Simulation summary

At the SCAN level, Fe6CoPd (space group Amm2) (constrained to the Fe6CoNi lattice) shows a density of states within about 0.2 eV of the Fermi level of 0.409 states/eV per atom, a spin polarisation near the Fermi level of -36.53 % and a largest spin moment on one atom of 2.865 μB. At the DFT (LDA) level, Zr2CS MAX phase (space group P6_3/mmc) ((11-20) in-plane biaxial strain of -1.2%) shows a density of states within about 0.2 eV of the Fermi level of 0.200 states/eV per atom. According to revPBE, CsCl-type AuLi (space group Pm-3m) (constrained to the AuZn lattice) has a density of states within about 0.2 eV of the Fermi level of 0.236 states/eV per atom and a mean Fermi velocity of 11.18 10⁵ m/s. According to DFT-PBEsol, dhcp La (space group P6_3/mmc) has a density of states within about 0.2 eV of the Fermi level of 1.590 states/eV per atom. At the DFT-r2SCAN level, γ-VH2 (remark: doubtful: the average over energy may be far from the value at the Fermi level itself, and can even change the other way) shows a density of states within about 0.2 eV of the Fermi level of 0.453 states/eV per atom. According to DFT-PBE, NbOsO4 (space group Cmmm) (+2% uniaxial strain along [100], other dimensions held) has a density of states within about 0.2 eV of the Fermi level of 0.510 states/eV per atom, an energy relative to the unstrained cell of 7.991 meV/atom and a uniaxial stress, positive in tension of 10.78 GPa. At the AM05 level, Pb2ZrNbO6 (space group P4/mmm) shows a density of states within about 0.2 eV of the Fermi level of 0.443 states/eV per atom. At the DFT-PBE level, VMoN2 (space group R-3m) (remark: doubtful) shows a density of states within about 0.2 eV of the Fermi level of 0.848 states/eV per atom and a mean Fermi velocity of 3.932 10⁵ m/s. According to DFT-r2SCAN, IrNiGeSi (space group Pmc2_1) has a density of states within about 0.2 eV of the Fermi level of 0.312 states/eV per atom. At the DFT (LDA) level, ZrTaC2 (space group P4/mmm) shows a density of states within about 0.2 eV of the Fermi level of 0.290 states/eV per atom and a mean Fermi velocity of 7.391 10⁵ m/s. At the PBE+D3(BJ) level, GaSb3STe5 (space group R3m) shows a density of states within about 0.2 eV of the Fermi level of 0.164 states/eV per atom. At the DFT-PBE level, HfTiCN (space group P3m1) shows a density of states within about 0.2 eV of the Fermi level of 0.393 states/eV per atom and a mean Fermi velocity of 4.060 10⁵ m/s.